Computed values

Calculations on heavily Si-doped AlN (P6₃mc) at a doping level of 6.7×10²⁰ cm⁻³ (1.39% of Al replaced) (neutral-dopant supercell, cell held at the pristine r2SCAN lattice, mirror-only site symmetry, spin-orbit coupling omitted) with r²SCAN (remark: not checked against measurements; another form is close in energy, and other methods may prefer it) yield an rms electron–impurity matrix element times supercell volume at momentum transfer 0.42 Å⁻¹, 0.50 eV from the band edge of 38 eV Å³.

With HSE06 on r²SCAN geometries, we obtain for SiGe (F-43m) with Pb on 1.56% of the Si sites (3.7×10²⁰ cm⁻³) (ordered alloy, periodic array of neutral dopants, at the undoped r2SCAN lattice, no spin-orbit coupling) (remark: not checked against measurements) an rms electron–impurity matrix element times supercell volume at momentum transfer 0.57 Å⁻¹, 0.04 eV from the band edge of 38 eV Å³.